First-principles data

formula, space group, method, shear modulus [GPa], Young's modulus [GPa], lab value
NaInSnO4, Pmc2_1, r2SCAN+rVV10, 66, 168, -
Ag2S3, Fdd2, r2SCAN, 8, 21, -
Y2PdGe, Amm2, r2SCAN, 40, 103, -
Fe4Ti2O9, P1, r2SCAN+U, 57, 156, -
Ta2Os6B, Fm-3m, r2SCAN, 190, 483, -
TaIr8, I4/mmm, r2SCAN, 218, 543, -
PbCuAsO4, P-1, r2SCAN+U, 18, 44, -
LaGaBi2, P6/mmm, r2SCAN, 32, 81, -
Ba2YAg5Se6, C2/m, r2SCAN, 20, 53, -
ErPdCu4, F-43m, r2SCAN, 48, 128, -
Mg5VRh6, Cmmm, r2SCAN, 72, 184, -
Cd2ZnS3, Cmc2_1, r2SCAN+rVV10, 21, 57, -
rutile GeO2, -, r2SCAN+U, 149, 373, "shear modulus 150 GPa (tetragonal, isotropic average), Young's modulus 378 GPa (tetragonal)"
benitoite-type BaTiSi3O9, -, r2SCAN, 62, 158, -
NbS3-HP, P2_1/m, r2SCAN+rVV10, 31, 75, -
B19 WIr, Pmma, PBEsol, 204, 516, -
Sc2BiO, P4/nmm, r2SCAN+rVV10, 40, 106, -
Y3ZrPd12, P4/mmm, r2SCAN, 66, 173, -
L21 Ni2HfAl, -, r2SCAN, 50, 136, -
ordered Mg1.5Zn0.5Ag3, P4mm, r2SCAN, 27, 72, -
Sr2Ir2Sn, C2/c, r2SCAN+rVV10, 37, 97, -
gray As, -, r2SCAN+D4, 26, 64, Young's modulus 39 GPa
LuOF, P2_1/c, r2SCAN, 62, 163, -
Ba2Mg3F10, C2/m, r2SCAN, 38, 98, -